Computed values

ωB97X-D3(BJ) gives the gas-phase reaction Hf(MeCp)2(CH3)2 + Si(NH2)4 → Hf(MeCp)(CH3)2(NH2) + Si(NH2)3(cyclo[C(CH3)CHCHCHCH]) (second reactant: a molecular model of an amino group; surface modeled: silicon nitride) a length of the reacting Si–N bond in the second reactant of 1.72 angstrom, a Mayer bond order of the second reactant's reacting silicon–nitrogen bond of 1.18 and a Hirshfeld charge on Si in the second reactant of 0.46 e.
DFT-PBEsol gives the band of the O-C stretch of CH3 bonded to O (the lower in wavenumber of 2 such; one mode per cell) at the reacting site after the step Hf-O-H* + Ti(OMe)4 → Hf-O-Ti(OMe)3* + MeOH (earlier: HfCl4 binds at O-H and loses Cl as HCl, then H2O replaces the grafted group's Cl with OH, releasing HCl (three times)) on α-cristobalite SiO2(101) with a single-silanol density of 4.9 nm⁻² (cell area 1.6 nm²) (remark: not checked against measurements; the product may have lower forms; rough, from few k-points) an infrared band strength per cell, summed over the two in-plane axes of 220 km/mol.
DFT-r2SCAN gives interstitial Au in HfO2 [P42/nmc] (remark: this charge state isn't settled) a d_min(Au–O), q = -3 of 2.44 angstrom.
PBEsol on HSE06 geometries predicts that interstitial N neighboring a substitutional Bi atom in diamond cubic Si (charge +1, spin 1/2, about Cs symmetry, nucleus: Si with 4 Si at 2.34 to 2.36 Å, 3.73 Å from the atom with the most spin, mean of 2 alike) (remark: sensitive to the k-mesh; the isotropic part lacks core polarization) has an isotropic HFCC of ²⁹Si of -14.4 MHz and a b(²⁹Si) (A∥ = a + 2b) of -2.83 MHz.
r2SCAN+rVV10 with HSE06 band edges gives interstitial B in orthorhombic Sb2Se3 (remark: a lower state may be missing) an E(3+/+) - E_VBM of 0.52 eV, an E_CBM - E(3+/+) of 0.90 eV, an E(+/−) - E_VBM of 1.20 eV and an E_CBM - E(+/−) of 0.22 eV.
rev-vdW-DF2//r2SCAN+rVV10 predicts that the etch step *TaF + *F → TaF2(g) (the Ta is an adatom, and takes F from the terrace) on Ta(110) with a terrace F density of 0.8 per nm² (1.23 nm² surface cell) (remark: not checked against measurements; its electronic state is in doubt; the open-shell product is less sure) has an overall reaction energy to the desorbed products of 4.70 eV.
DFT-HSE06 gives Ge replacing Al neighboring Ge replacing Al in wurtzite AlN (charge +1, spin 1/2, about Cs symmetry, nucleus: N with 3 Al at 1.87 to 1.91 Å and 1 Ge at 1.96 Å, 1.96 Å from the atom with the most spin) (remark: this charge is never the stable one) a smallest-magnitude principal value of the ¹⁴N hyperfine tensor of 56.9 MHz, a nitrogen-14 hyperfine interaction tensor eigenvalue with the middle absolute value of 57.1 MHz, a largest-magnitude principal component of the nitrogen-14 hyperfine interaction of 74.9 MHz and a core contribution to A_iso(¹⁴N) of -4.88 MHz.
DFT-r2SCAN gives Be-substituted polar orthorhombic Hf0.5Zr0.5O2 with Be on 3.12% of cation sites and 1.56% of the O sites vacant to compensate it ((111) film under 0% biaxial strain, one quasirandom Zr16Hf15BeO63 supercell, lowest of the unconstrained polarization-reversal paths found, 32 f.u. reversed) (remark: not checked against measurements) a polarization switching barrier of 30.5 meV per formula unit.
DFT-r2SCAN gives an O atom (bonded to 2 Ga and 1 Zn; 1.66 Å from the defect) at interstitial H (charge -1; as a hydroxyl; nearest metals Ga at 2.4 Å, Ga at 2.4 Å, Ga at 2.7 Å, Zn at 2.8 Å and Ga at 3.1 Å) in amorphous Ga-Zn-O with Ga:Zn = 2:1 (remark: not checked against measurements; a learned potential made the glass; metals trap two of the electrons; includes a lasting rearrangement of the glass; without the cell's charged background, about 0.2 eV higher per unit of positive charge; with the core hole its sign may differ) an initial-state O 1s core-level binding energy shift relative to the O average in the defect-free film of 0.45 eV and an initial-state contribution to the O 1s binding energy shift, referenced to the same atom with no defect present of 0.70 eV.
rev-vdW-DF2//r2SCAN+rVV10 gives the reaction Hf(Me2amd)2* + 2 F* → Hf vacancy + HfF2(Me2amd)2(g) (Me2amd = N,N'-dimethylacetamidinate) at a top Hf atom (originally bonded to 6 F) on (-111) HfF4 surface (1.78 nm² surface cell) (remark: not checked against measurements) an energy cost of releasing the etch product from the surface into the gas phase of 3.43 eV.
ωB97M-V/C-PCM//B3LYP-D4 predicts that the aqueous cleavage of the Si-Si bond of SiF3-SiH2PH2 (a cluster model of phosphorus-doped silicon) by HF (3 additional explicit water molecules, 1 M etchant, associative pathway, not the lowest path found) (remark: this method missed its lab check) has a Gibbs energy of activation at 25 °C taken as the largest increase from the reactants or any preceding minimum of 123.9 kJ mol⁻¹.
PBEsol on r2SCAN geometries predicts that Mn dissolved in AlOs [Pm-3m, #221] (chemical-potential range limited by precipitation of the pure elements or by vacancies forming spontaneously, without other compounds as competing phases) (remark: the same calculation in r2SCAN missed its lab check) has an equilibrium Ea for Al-vacancy-assisted diffusion from the ground-state site, Os-rich of 7.15 eV and an activation energy for Al-vacancy-mediated diffusion at equilibrium under Al-rich conditions, referenced to the most stable site of 9.04 eV.
harmonic transition-state theory on r2SCAN+rVV10//rev-vdW-DF2 predicts that the reaction Al(N(CH3)2)* → Al* + N(CH3)2* on Al-terminated Ni2Al3(10-11) (remark: the same calculation in rev-vdW-DF2 missed its lab check on barriers) has a log10 of the forward rate constant in s⁻¹ at 200 °C of 4.0, a log10 of the forward rate constant in s⁻¹ at 300 °C of 5.7, a log10 of the forward rate constant in s⁻¹ at 400 °C of 6.9 and a lg(k_rev/s⁻¹) at 300 °C, site-normalised, unit coverages of 1.6.
PBEsol on HSE06 geometries gives interstitial Ru in alpha-Al2O3 (charge 0, spin 1, about S6 symmetry, nucleus: Al with 6 O at 1.84 to 1.98 Å, 3.69 Å from the atom with the most spin, mean of 6 alike) (remark: the ground state is unsure) a ²⁷Al quadrupolar coupling constant of -5.10 MHz and a ∫(ρ↑ − ρ↓) dV over the atom's Voronoi cell of 0.003 electrons.
PBEsol ΔSCF on HSE06 geometries predicts that an O atom (bonded to 3 In at 2.17 to 2.42 Å and 1 Hf at 2.21 Å; 5.0 Å from the defect's centre; 1.1 Å into the amorphous In3GaZn2O8 from the interface) at an O vacancy (charge 0; 0.1 Å into the amorphous HfO2 from the interface) in a stack of amorphous In3GaZn2O8 capped with amorphous HfO2 (remark: atoms' shifts narrowly missed their lab check; one small model of the interface) has an oxygen 1s binding energy minus its average over the interior of the amorphous In3GaZn2O8 lacking the defect of 0.05 eV, an oxygen 1s chemical shift excluding final-state screening, referred to the average photoemission line inside the amorphous In3GaZn2O8 film without the defect of 0.31 eV and a core-hole screening part of the oxygen 1s XPS peak shift from the mean position inside the defect-free amorphous In3GaZn2O8 layer of -0.26 eV.
RPBE on r2SCAN geometries gives Au replacing Si in ZrSi2 [Cmcm, #63] (most stable of the symmetry-inequivalent sites, chemical-potential limits from the pure elements or the onset of spontaneous vacancies, other compounds neglected) (remark: not checked against measurements) a solution energy of Au under Zr-rich conditions, relative to bulk Au of -0.94 eV and a solution energy of Au under Si-rich conditions, relative to bulk Au of -0.11 eV.